DFT results

- MgAg₂SiS₄(100) surface in I4̄2m, 8.2 Å film: DFT (LDA) (remark: doubtful: it includes the strain energy of another functional's geometry) surface energy σ 1.06 J/m²
- RbO₄Br(100) surface in Pnma, 14.1 Å film: PBEsol+D3(BJ) (remark: doubtful: it includes the strain energy of another functional's geometry) surface energy σ 0.27 J/m²
- SrCaNI in P6̄m2, neutral v_I (next to 6 Sr), 32-atom cell, from the pure elements: SCAN (remark: doubtful: it includes the strain energy of another functional's geometry) formation energy E_f 3.59 eV
- Pd₃ZnO₆ in Cmmm, neutral v_Pd (6-fold site), 40-atom cell: r2SCAN50 theoretical E_gap (HOMO-LUMO) 3.841 eV, total spin magnetic moment of the cell 4 μB, largest atomic spin magnetic moment 0.819 μB
- Cs₂BiF₆ in P3̄m1, neutral v_F, 27-atom cell, from the pure elements: MS0 (remark: doubtful: it includes the strain energy of another functional's geometry) formation energy E_f 1.49 eV
- Pd2Te3, (10-10) film, about 11 Å thick, with S for the outermost Te: DFT (r2SCAN) density of states N(E) averaged over approximately EF ± 0.2 eV 0.382 states/eV per atom
- CaLa₂CBi in P4/mmm, neutral v_C, 30-atom cell, from the pure elements: MACE-MPA-0 (machine-learned potential) formation energy E_f 0.84 eV
- LaCu₄P₃ in P4/mmm, As_P (4-fold site), 1 in 12: DFT (PBEsol) substitutional energy 0.33 eV
- Ta₂Au in Fmmm, Zr_Ta, 8.33% Zr: hybrid DFT (HSE06) density of states N(E) averaged over approximately EF ± 0.4 eV 0.564 states/eV per atom
- Ag₂HgSnSe₂Te₂ in C2, Pb_Ag, 1 in 8: DFT (LDA) (remark: doubtful: it includes the strain energy of another functional's geometry) substitutional energy -0.03 eV
- LuSc₅IrO₁₂ in P1: hybrid DFT (HSE06) formation energy from the elements -3.06 eV per atom
- TiNbSb in P4/nmm, (001) surface, 17.6 Å film: vdW-DF3-opt2 WF 4.14 eV
- hexagonal uranium disilicide(112̄0) surface, 4.0 Å film: SevenNet-0 (machine-learned potential) surface energy σ 1.22 J/m²
- Hf₄Te₃Se in C2: N12-SX (remark: doubtful: it includes the strain energy of another functional's geometry) mixing enthalpy with respect to I41md HfSe and I41md HfTe 43.32 meV atom⁻¹
- MgNi₅P₂(010) surface in Immm, 9.6 Å film: DFT (PBEsol) density of states N(E) averaged over approximately EF ± 0.2 eV 0.541 states/eV per atom
- cupric sulfate (CuSO₄), neutral v_Cu in a sheet, 24-atom cell: TM ionization potential (IP) 7.73 eV